Within DFT-r2SCAN, BaSc2IrGe [P4/nmm] is found to have a modulus of rigidity of 18 GPa and a Young modulus of 43 GPa. ZrNiPd2 [P63/mmc, no. 194] was studied in DFT-r2SCAN, where its K_0 equals 187 GPa. Within DFT-r2SCAN, Hf2TiC2 [C2/m, no. 12] is found to have a V/N of 14.0 Å³/atom. Within DFT-r2SCAN, the (01-18) surface of Y4Bi3S [R-3m] is found to have an adsorption energy of intact H2 (r²SCAN) of -0.20 eV. Within r²SCAN+rVV10, Zn3WN4 [Pmn21] is found to have a magnetization M of 0.00 μB per atom. Within DFT-r2SCAN, Fe3Pt4Al [P4/mmm] is found to have a magnetization M of 1.35 μB per atom. Ti13Nb3As12 [R3, no. 146] was studied in DFT-r2SCAN, where its V/N equals 16.3 Å³/atom. Within the study of doping limits (r²SCAN, against HSE06's band edges), NaPr9Si6O24S2 [P3, no. 143] is found to have an n-type doping limit below the CBM of 0.69 eV and a lowest Fermi level attainable by p-type doping, referenced to the VBM of 1.58 eV.